solid Zr(C5H15N2Si)3Cl (C5H15N2Si has SMILES CN(C)[N-][Si](C)(C)C), molecular crystal, SG P21/c, 4 f.u./primitive cell by PBE0-D4//rev-vdW-DF2 (remark: the same calculation in rev-vdW-DF2 missed its lab check on differences between like compounds) => static energy of sublimation ΔE_sub, phonons and molecular vibrations excluded 121.7 kJ/mol, molar enthalpy of sublimation at T = 298 K, taken as the electronic sublimation energy minus 2RT 116.7 kJ/mol, D4 dispersion contribution to the static sublimation energy 124.0 kJ/mol
solid Hf(C8H11)2Cl2 (C8H11 has SMILES Cc1c[c-](C)cc1C), molecular crystal, space group C2/c, 2 formula units per primitive cell, hypothetical packing copied from the Zr analogue by r2SCAN+rVV10//rev-vdW-DF2 (remark: the same calculation in rev-vdW-DF2 missed its lab check on differences between like compounds) => static energy of sublimation ΔE_sub, phonons and molecular vibrations excluded 140.5 kJ/mol, molar enthalpy of sublimation at T = 298 K, taken as the electronic sublimation energy minus 2RT 135.5 kJ/mol
solid Ga(dmap)2(Me), molecular crystal, SG P-1, 2 f.u./primitive cell by PBE0-D4//rev-vdW-DF2 (remark: the same calculation in rev-vdW-DF2 missed its lab check on differences between like compounds) => static energy of sublimation ΔE_sub, phonons and molecular vibrations excluded 95.7 kJ/mol, enthalpy of sublimation at 298 K 90.8 kJ/mol, D4 dispersion contribution to the static sublimation energy 100.3 kJ/mol
solid Ta(C9H20N3)(NMe2)4 (C9H20N3 has SMILES CCN=C([N-]C(C)(C)C)N(C)C), molecular crystal, SG P21/c, 4 f.u./primitive cell by r2SCAN-D4//rev-vdW-DF2 (remark: the same calculation in rev-vdW-DF2 missed its lab check on differences between like compounds) => static energy of sublimation ΔE_sub, phonons and molecular vibrations excluded 109.7 kJ/mol, enthalpy of sublimation at 298 K 107.0 kJ/mol, D4 dispersion contribution to the static sublimation energy 77.2 kJ/mol
solid Zr(C7H13N2)2(NMe2)2 (C7H13N2 has SMILES CN=C(C)C=C(C)[N-]C), molecular crystal, SG P21/c, 4 f.u./primitive cell by PBE0-D4//rev-vdW-DF2 (remark: the same calculation in rev-vdW-DF2 missed its lab check on differences between like compounds) => static energy of sublimation ΔE_sub, phonons and molecular vibrations excluded 110.5 kJ/mol, molar enthalpy of sublimation at T = 298 K, taken as the electronic sublimation energy minus 2RT 105.6 kJ/mol, D4 dispersion contribution to the static sublimation energy 133.0 kJ/mol
the sublimation 1/2 In2(CH2SiMe3)4(OSiMe3)2(s) → InC11H31OSi3(g) (CH2SiMe3 has SMILES C[Si](C)(C)[CH2-]), molecular crystal, space group P-1, 2 formula units per primitive cell by r2SCAN+rVV10//rev-vdW-DF2 (remark: the same calculation in rev-vdW-DF2 missed its lab check on differences between like compounds) => static energy of sublimation ΔE_sub, phonons and molecular vibrations excluded 182.6 kJ/mol, molar enthalpy of sublimation at T = 298 K, taken as the electronic sublimation energy minus 2RT 177.6 kJ/mol
solid Al(py)Cl3, hypothetical molecular crystal, P21/c, primitive cell containing 4 f.u., structure prototype: the Ga analog by r2SCAN+rVV10//rev-vdW-DF2 (remark: the same calculation in rev-vdW-DF2 missed its lab check on differences between like compounds) => static energy of sublimation ΔE_sub, phonons and molecular vibrations excluded 117.0 kJ/mol, molar enthalpy of sublimation at T = 298 K, taken as the electronic sublimation energy minus 2RT 112.0 kJ/mol
solid Ru(C5Me5)(C11H11) (C11H11 has SMILES Cc1ccc(C)[c-]2cccc12), molecular crystal, space group P21/c, 4 formula units per primitive cell by PBE0-D4//rev-vdW-DF2 (remark: the same calculation in rev-vdW-DF2 missed its lab check on differences between like compounds) => static energy of sublimation ΔE_sub, phonons and molecular vibrations excluded 103.4 kJ/mol, molar enthalpy of sublimation at T = 298 K, taken as the electronic sublimation energy minus 2RT 98.4 kJ/mol, D4 dispersion contribution to the static sublimation energy 123.0 kJ/mol
sublimation Al2(tBu)4(CH5N2)2(s) → Al2(tBu)4(CH5N2)2(g) (CH5N2 has SMILES C[N-]N), molecular solid with P21/c symmetry, 2-formula-unit primitive cell, idealized ordered version of a disordered crystal by r2SCAN+rVV10//rev-vdW-DF2 (remark: the same calculation in rev-vdW-DF2 missed its lab check on differences between like compounds) => static energy of sublimation ΔE_sub, phonons and molecular vibrations excluded 137.1 kJ/mol, molar enthalpy of sublimation at T = 298 K, taken as the electronic sublimation energy minus 2RT 132.1 kJ/mol
Ga(C4H11N)H3(cr) (SMILES code CC(C)(C)N for C4H11N), molecular crystal, space group Pnma, Z = 4 by r2SCAN-D4//rev-vdW-DF2 (remark: the same calculation in rev-vdW-DF2 missed its lab check on differences between like compounds) => static energy of sublimation ΔE_sub, phonons and molecular vibrations excluded 79.9 kJ/mol, molar enthalpy of sublimation at T = 298 K, taken as the electronic sublimation energy minus 2RT 74.9 kJ/mol, D4 dispersion contribution to the static sublimation energy 32.9 kJ/mol
solid Zr(C7H13N2)2(NEt2)2 (C7H13N2 has SMILES CN=C(C)C=C(C)[N-]C), molecular crystal, SG P21/c, 4 f.u./primitive cell by PBE0-D4//rev-vdW-DF2 (remark: the same calculation in rev-vdW-DF2 missed its lab check on differences between like compounds) => static energy of sublimation ΔE_sub, phonons and molecular vibrations excluded 119.5 kJ/mol, molar enthalpy of sublimation at T = 298 K, taken as the electronic sublimation energy minus 2RT 114.5 kJ/mol, D4 dispersion contribution to the static sublimation energy 140.6 kJ/mol
solid Ti(C13H21)(Me)3 (C13H21 has SMILES CC(C)(C)c1cc[c-](C(C)(C)C)c1), hypothetical molecular crystal, P21/c, primitive cell containing 4 f.u., structure prototype: the Hf analog by rev-vdW-DF2 (remark: this method missed its lab check on differences between like compounds; this functional's sublimation energies depend on the pseudopotentials) => static energy of sublimation ΔE_sub, phonons and molecular vibrations excluded 99.0 kJ/mol, molar enthalpy of sublimation at T = 298 K, taken as the electronic sublimation energy minus 2RT 94.0 kJ/mol, negative of the intermolecular lattice energy 102.6 kJ/mol, intramolecular energy change on going from the crystal conformation to the relaxed gas-phase conformation -3.6 kJ/mol
solid Zn(C10H22N2)Cl2 (C10H22N2 has SMILES CN(C)C1CCCCC1N(C)C), molecular crystal, space group P21/c, 4 formula units per primitive cell, an ordered model of a disordered crystal by r2SCAN+rVV10//rev-vdW-DF2 (remark: the same calculation in rev-vdW-DF2 missed its lab check on differences between like compounds) => static energy of sublimation ΔE_sub, phonons and molecular vibrations excluded 143.7 kJ/mol, molar enthalpy of sublimation at T = 298 K, taken as the electronic sublimation energy minus 2RT 138.8 kJ/mol
sublimation Al2(C5H9O2)2(C4H9)4(s) → Al2(C5H9O2)2(C4H9)4(g) (C5H9O2 has SMILES [O-]CC1CCCO1, C4H9 has SMILES [CH2-]C(C)C), molecular crystal, SG P-1, 1 f.u./primitive cell by rev-vdW-DF2 (remark: this method missed its lab check on differences between like compounds; this functional's sublimation energies depend on the pseudopotentials) => static energy of sublimation ΔE_sub, phonons and molecular vibrations excluded 182.6 kJ/mol, molar enthalpy of sublimation at T = 298 K, taken as the electronic sublimation energy minus 2RT 177.6 kJ/mol, negative of the intermolecular lattice energy 188.4 kJ/mol, intramolecular energy change on going from the crystal conformation to the relaxed gas-phase conformation -5.8 kJ/mol
sublimation 1/2 Zr2(thd)2(OiPr)6(s) → ZrC20H40O5(g), molecular crystal, space group P-1, 1 formula unit per primitive cell, an ordered model of a disordered crystal by rev-vdW-DF2 (remark: this method missed its lab check on differences between like compounds; this functional's sublimation energies depend on the pseudopotentials) => static energy of sublimation ΔE_sub, phonons and molecular vibrations excluded 197.4 kJ/mol, enthalpy of sublimation at 298 K 193.2 kJ/mol
solid Rh(hfac)3, hypothetical molecular crystal, P21/c, primitive cell containing 4 f.u., structure prototype: the Cr analog by r2SCAN-D4//rev-vdW-DF2 (remark: the same calculation in rev-vdW-DF2 missed its lab check on differences between like compounds) => static energy of sublimation ΔE_sub, phonons and molecular vibrations excluded 125.1 kJ/mol, molar enthalpy of sublimation at T = 298 K, taken as the electronic sublimation energy minus 2RT 120.1 kJ/mol, D4 dispersion contribution to the static sublimation energy 79.6 kJ/mol